{"formula": "gaseous ZnEt(OMe)", "case": "name: ethyl(methoxo)zinc", "xc": "G0W0@ωB97X-D3(BJ)//ωB97X-D3(BJ)", "remark": "not checked against measurements", "binding energy of occupied level 2, counted from the highest, with levels of like energy grouped [eV]": 9.8, "binding energy of occupied level 3, counted from the highest, with levels of like energy grouped [eV]": 10.6, "binding energy of occupied level 4, counted from the highest, with levels of like energy grouped [eV]": 12.6, "binding energy of occupied level 5, counted from the highest, with levels of like energy grouped [eV]": 13.0, "binding energy of occupied level 6, counted from the highest, with levels of like energy grouped [eV]": 14.0, "binding energy of occupied level 7, counted from the highest, with levels of like energy grouped [eV]": 14.7}
{"formula": "gaseous Zn(EtCp)2", "case": "name: bis(ethylcyclopentadienyl)zinc", "xc": "G0W0@ωB97X-D3(BJ)//ωB97X-D3(BJ)", "remark": "not checked against measurements", "binding energy of occupied level 2, counted from the highest, with levels of like energy grouped [eV]": 8.3, "binding energy of occupied level 3, counted from the highest, with levels of like energy grouped [eV]": 8.6, "binding energy of occupied level 4, counted from the highest, with levels of like energy grouped [eV]": 11.6, "binding energy of occupied level 5, counted from the highest, with levels of like energy grouped [eV]": 11.9, "binding energy of occupied level 6, counted from the highest, with levels of like energy grouped [eV]": 12.2, "binding energy of occupied level 7, counted from the highest, with levels of like energy grouped [eV]": 12.7}
{"formula": "gaseous Al(OH)3", "case": "name: trihydroxoaluminium", "xc": "G0W0@ωB97X-D3(BJ)//ωB97X-D3(BJ)", "remark": "not checked against measurements", "binding energy of occupied level 2, counted from the highest, with levels of like energy grouped [eV]": 13.0, "binding energy of occupied level 3, counted from the highest, with levels of like energy grouped [eV]": 13.0, "binding energy of occupied level 4, counted from the highest, with levels of like energy grouped [eV]": 17.2, "binding energy of occupied level 5, counted from the highest, with levels of like energy grouped [eV]": 18.1, "binding energy of occupied level 6, counted from the highest, with levels of like energy grouped [eV]": 30.9}
{"formula": "gaseous SnMe(NH2)", "case": "name: amido(methyl)tin", "xc": "G0W0@ωB97X-D3(BJ)//ωB97X-D3(BJ)", "remark": "not checked against measurements", "binding energy of occupied level 2, counted from the highest, with levels of like energy grouped [eV]": 9.6, "binding energy of occupied level 3, counted from the highest, with levels of like energy grouped [eV]": 11.2, "binding energy of occupied level 4, counted from the highest, with levels of like energy grouped [eV]": 13.8, "binding energy of occupied level 5, counted from the highest, with levels of like energy grouped [eV]": 15.4, "binding energy of occupied level 6, counted from the highest, with levels of like energy grouped [eV]": 16.1, "binding energy of occupied level 7, counted from the highest, with levels of like energy grouped [eV]": 21.8}
{"formula": "gaseous GaMe2(iPr)", "case": "name: isopropyldimethylgallium", "xc": "G0W0@ωB97X-D3(BJ)//ωB97X-D3(BJ)", "remark": "not checked against measurements", "binding energy of occupied level 2, counted from the highest, with levels of like energy grouped [eV]": 9.8, "binding energy of occupied level 3, counted from the highest, with levels of like energy grouped [eV]": 11.9, "binding energy of occupied level 4, counted from the highest, with levels of like energy grouped [eV]": 12.0, "binding energy of occupied level 5, counted from the highest, with levels of like energy grouped [eV]": 13.1, "binding energy of occupied level 6, counted from the highest, with levels of like energy grouped [eV]": 13.5, "binding energy of occupied level 7, counted from the highest, with levels of like energy grouped [eV]": 13.9}
{"formula": "gaseous Al(SiH3)3", "case": "name: tris(silyl)aluminium", "xc": "G0W0@ωB97X-D3(BJ)//ωB97X-D3(BJ)", "remark": "not checked against measurements", "binding energy of occupied level 2, counted from the highest, with levels of like energy grouped [eV]": 12.5, "binding energy of occupied level 3, counted from the highest, with levels of like energy grouped [eV]": 13.0, "binding energy of occupied level 4, counted from the highest, with levels of like energy grouped [eV]": 17.6, "binding energy of occupied level 5, counted from the highest, with levels of like energy grouped [eV]": 18.0}
{"formula": "gaseous TePh2", "case": "name: diphenyltellurium", "xc": "G0W0@ωB97X-D3(BJ)//ωB97X-D3(BJ)", "remark": "not checked against measurements", "binding energy of occupied level 2, counted from the highest, with levels of like energy grouped [eV]": 9.2, "binding energy of occupied level 3, counted from the highest, with levels of like energy grouped [eV]": 9.4, "binding energy of occupied level 4, counted from the highest, with levels of like energy grouped [eV]": 9.6, "binding energy of occupied level 5, counted from the highest, with levels of like energy grouped [eV]": 10.4, "binding energy of occupied level 6, counted from the highest, with levels of like energy grouped [eV]": 11.0, "binding energy of occupied level 7, counted from the highest, with levels of like energy grouped [eV]": 12.3}
{"formula": "gaseous CaI2", "case": "name: calcium diiodide", "xc": "G0W0@ωB97X-D3(BJ)//ωB97X-D3(BJ)", "remark": "not checked against measurements", "binding energy of occupied level 2, counted from the highest, with levels of like energy grouped [eV]": 9.9, "binding energy of occupied level 3, counted from the highest, with levels of like energy grouped [eV]": 10.8, "binding energy of occupied level 4, counted from the highest, with levels of like energy grouped [eV]": 20.1}
{"formula": "gaseous GaF2(OH)", "case": "name: difluoro(hydroxo)gallium", "xc": "G0W0@ωB97X-D3(BJ)//ωB97X-D3(BJ)", "remark": "not checked against measurements", "binding energy of occupied level 2, counted from the highest, with levels of like energy grouped [eV]": 13.6, "binding energy of occupied level 3, counted from the highest, with levels of like energy grouped [eV]": 14.8, "binding energy of occupied level 4, counted from the highest, with levels of like energy grouped [eV]": 15.3, "binding energy of occupied level 5, counted from the highest, with levels of like energy grouped [eV]": 15.8, "binding energy of occupied level 6, counted from the highest, with levels of like energy grouped [eV]": 16.9, "binding energy of occupied level 7, counted from the highest, with levels of like energy grouped [eV]": 18.4}